Formula & Symmetry & Case & Method & Result \\
\hline
BP & P6₃/mmc & neutral B vacancy (V_{B}), 48-site supercell, μ_P at the P-rich limit & r2SCAN+rVV10 & defect formation enthalpy ΔH_f 4.20 eV \\
Li7BiO6 & R3 & N substituting for O (5-fold site), 1 in 12 & PBEsol & calculated widest gap in the density of states around E_F 2.746 eV; calculated energy of the lowest unoccupied state relative to the highest occupied state 0.600 eV \\
MgHg₄Te₅ & I4̄m2 & (100)-oriented surface, 6.9 Å thick & PBEsol & valence band maximum below the vacuum level 4.90 eV \\
Mg₂TiSiO₆ & R3 & neutral Mg vacancy (V_{Mg}) (site 2 of 2), 40-atom simulation cell & r2SCAN & total spin magnetic moment of the cell 2 Bohr magnetons; maximum spin magnetic moment on a single atom 0.216 Bohr magnetons \\
IrCuGe₂ & Pnnm & (010)-oriented surface, 6.6 Å thick & PW91 & mean density of states in a window of roughly ±0.2 eV centred on E_F 0.582 states/eV per atom \\
BiOBr & - & free-standing 2D crystal & PBEsol & electron affinity (EA) 4.80 eV \\
NbMoS₂Se₂ & P6̄m2 & neutral antisite Se on the Mo sublattice (Se_{Mo}), 24-atom supercell, referenced to the pure elements & rev-vdW-DF2 & defect formation enthalpy ΔH_f 4.88 eV \\
Pt₅Ga₃ & Cmmm & Zn replacing Ga (Zn_{Ga}) (next to 2 Ga and 10 Pt), 1/12 substitution & r2SCAN & substitution energy -0.18 eV \\
Mg₃Zn₃S₅Se & P3m1 & Au replacing Zn (Au_{Zn}) (site 3 of 3), 1/9 substitution & r2SCAN & substitution energy 2.71 eV \\
Pt3Pd2 & C2/m & Ni substituting for Pd, 1 in 12 & PBEsol & total spin magnetic moment of the cell 0.005 Bohr magnetons; maximum spin magnetic moment on a single atom 0.002 Bohr magnetons \\
HfZrO₄ & P2₁ & (001)-oriented surface, 10.5 Å thick & HSE06 & valence band maximum below the vacuum level 4.74 eV \\
Sc₃GaN₄ & Pm3̄m & - & PBEsol & mixing energy relative to ScN and GaN in the Fm3̄m structure 62.22 meV per atom \\
PtNi₃Si₄ & P4mm & - & PBE & mean density of states in a window of roughly ±0.4 eV centred on E_F 0.287 states/eV per atom \\
SrTiGeO₅ & P2₁/c & Ga replacing Ge (Ga_{Ge}), 1/4 substitution & PBEsol & maximum spin magnetic moment on a single atom 0.197 Bohr magnetons \\
Ga₅As₄Sb & R3m & (112̄0)-oriented surface, 4.1 Å thick & PBE & mean nearest-neighbour (NN) spacing 2.456 Å; slab thickness between the outermost nuclei 3.037 Å; minimum interatomic distance 2.429 Å \\
TiVSi₂ & Immm & (100)-oriented surface, 3.4 Å thick & PBE & mean density of states in a window of roughly ±0.2 eV centred on E_F 0.971 states/eV per atom \\